compound & symmetry & system & method & remark & calculated energy band gap [eV] & experiment \\
\hline
GaNbZr & No. 139 & - & HSE12s & - & 0.00 & - \\
TaLuO$_4$ & No. 13 & +2.4% strain applied along the [010] axis & HSE06 hybrid DFT & doubtful: the k-points may have missed a band edge, or a crossing of bands & 6.15 & - \\
SnCoTa & No. 216 & with the lattice vectors of VCoSn & HSE06 hybrid DFT & - & 1.62 & - \\
AlB$_2$AsPSb & No. 8 & - & HSE06 hybrid DFT & - & 0.99 & - \\
zircon-type HfSiO$_4$ & - & -1% strain applied along the [110] axis & r2SCAN meta-GGA & - & 6.00 & unstrained HfSiO4 (amorphous): band gap = 6.0 eV \\
zincblende Si$_{0.5}$Ge$_{0.5}$ & No. 216 & shear strain of +3.6% between the [001] and [110] directions & DFT (PBEsol) & - & 0.24 & Si0.5Ge0.5 (alloy, amorphous): optical gap = 1.43 eV (film, hydrogenated a-Si,Ge:H, about 50 at.% Ge, magnetron sputtered, Tauc plot) \\
chalcopyrite ZnSiN$_2$ & - & biaxially strained by +1% in the (110) plane & mBEEF & - & 3.67 & - \\
In$_3$AuSr$_2$ & No. 8 & - & HSE06 hybrid DFT & - & 0.00 & - \\
TaNb2Cr2Mo & Cmmm & +1.2% biaxial strain in the (010) plane & SCAN & - & 0.00 & - \\
pyrite-type SiN$_2$ & - & - & N12 & - & 5.42 & - \\
SbGaSSe$_2$ & No. 160 & - & HSE06+D3 & - & 1.24 & - \\
NbTi & No. 227 & - & DFT-LDA & - & 0.00 & - \\
BaScAgSe3 & Cmcm & on the lattice of BaYAgSe3 & DD-RSH-CAM & - & 2.36 & - \\
Ta$_2$ZrC & No. 65 & - & HSEsol & - & 0.00 & - \\
Zn$_3$Cd$_3$S$_2$Se$_4$ & No. 156 & - & HSE06 hybrid DFT & - & 1.79 & - \\
Al$_4$CuPtY$_2$ & No. 38 & with the lattice vectors of Sc$_2$PtCuAl$_4$ & HSE06 hybrid DFT & - & 0.00 & - \\
Ga$_4$Zr$_3$HfSb$_4$ & No. 107 & - & DFT (PBEsol) & - & 0.00 & - \\
ZrBa$_2$GeO$_6$ & No. 225 & with the lattice vectors of Ba$_2$ZrSnO$_6$ & r2SCAN meta-GGA & - & 3.41 & - \\
Sn2TiS3Se3 & P3m1 & at 1 GPa & GLLB-SC & - & 0.78 & - \\
TiCuGe & P-62m & on the lattice of TiPdGe & HSE12+SOC & - & 0.00 & - \\
SnCaCl$_4$ & No. 12 & - & HSE06 hybrid DFT & - & 3.82 & - \\
BaO & No. 194 & hexagonal wurtzite as starting point & TASK & - & 3.84 & BaO (rocksalt, Fm-3m): band gap = 4.0 eV \\
FeB$_2$ & No. 194 & - & HSEsol & - & 0.00 & - \\
Sc$_2$La$_4$O$_9$ & No. 8 & - & HSE12s & - & 4.84 & - \\